When the reaction P-O + H2 → P-H + H-O of one molecule with one P-O bond in Si28B6P4O75 model of BPSG with three B and two P for every 14 Si (at one 1.56 Å bond picked as typical, with the attacked P bonded to 4 O, and the leaving O to 1 P and 1 Si at an angle of 147° to the bond) is calculated with PBE0-D3(BJ) on r2SCAN+rVV10 geometries (remark: the same calculation in r2SCAN+rVV10 missed its lab check on reaction energies; the glass is a bond-switching model), the reaction energy (from the free gas and the empty glass, negative if favourable) is 0.10 eV.
We ran RPBE + defect scattering theory on a Cu dopant on a Si site (Cu(Si)) in cobalt monosilicide [P213, No. 198] (remark: not checked against measurements; only the initial slope, as a whole at.% may add far less; may not be converged with the cell's size) and found that its residual resistivity in the dilute limit is 329 μΩ cm per at.%.
When an antipolar o-HfO2 (001) film (Pbca, freestanding, 2 cation layers thick) (indexed on a 10.0 × 5.2 × 5.0 Å cell, bare) is calculated with LDA on r2SCAN+rVV10 geometries (remark: not checked against measurements; the film left that phase as it relaxed, and what it became depends on the search), the excess energy per surface area (mean of both faces, relative to the crystal) is 1.688 J/m², the energy relative to the bulk monoclinic (P21/c) phase is 1399.7 meV per cation and the magnitude of the difference between its faces' vacuum levels is 0.00 eV.
We ran r2SCAN+rVV10 on a free-standing (011) film of 8 cation layers cut from monoclinic (P21/c) ZrO2 (in-plane lattice relaxed, with areas as cut, bare) (remark: not checked against measurements; the k-mesh can miss a band edge) and found that its ionisation energy (mean of both faces) is 6.48 eV, its electron affinity (mean of both faces) is 2.20 eV and its calculated band gap (counting any surface states) is 4.28 eV.
We ran transition-state theory on r2SCAN+rVV10 on HfCl4 adsorbed on a full inhibitor layer of trimethoxy(propyl)silane (bound by Si(nPr)(OMe)3 → SiC5H13O2* + CH2O* + ½ H2; 2.0 per nm²), less one molecule per cell, on bare Mo(110) (1.54 nm² cell, gas at 10 Pa) (remark: not checked against measurements; it binds more strongly between the inhibitors; with estimated vibrations) and found that its log10 of the equilibrium fractional coverage by the intact molecule, ignoring reactions (250 °C) is 0.0.
We ran rev-vdW-DF2//r2SCAN+rVV10 on the reaction [CHO2]* + MoO2Cl2 → Cl* + [CHO2]MoO2Cl* at a full inhibitor layer of HCOOH (bound by HCOOH → CHO2* + ½ H2; 5.6 per nm²), less one molecule per cell, on bare TiN(100) (1.78 nm² cell) (remark: not checked against measurements) and found that its transition-state energy (relative to the separated reactants) is -0.67 eV, its activation barrier (from the adsorbed state) is 0.92 eV and its reaction energy (from the separated reactants to the adsorbed products) is -1.00 eV.
When an F atom (bonded to Si of the surface; one of 3 alike) of reacted SF6 (split into F3S (on Ni) and 3 × F (on Si)) on clean (010) face of orthorhombic NiSi (Pnma, shortest axis b) (coverage 0.89 per nm²) is calculated with RPBE ΔSCF on r2SCAN+rVV10 geometries (remark: not checked against measurements; the thin slab distorts; the surface is metastable, as it has a lower form; other products may be lower), the core-level F 1s binding-energy shift (relative to F bonded to S in gaseous SF6, after adding the adsorbate-free surface's work function) is -5.07 eV.
When a parallel bilayer of InSe midway between AbbA BccB and AbbA CaaC stacking (under a vertical pressure of 0.5 GPa, sites lettered from the bottom, anions in capitals) is calculated with DFT-LDA (remark: not checked against measurements), the energy (enthalpy) relative to AbbA BccB stacking is 27.65 meV per unit cell and the interlayer spacing between the facing atomic planes is 2.939 Å.